Bi_Ti in anatase titania [No. 141] (charge 0, spin 1/2, about D2d symmetry) was studied in r2SCAN on HSE06 geometries (remark: this charge is never the stable one), where its total spin-up minus spin-down population of the Bi atoms equals 0.20 electrons, its total spin-up minus spin-down population of the O atoms equals 0.63 electrons and its total spin-up minus spin-down population of the Ti atoms equals 0.16 electrons.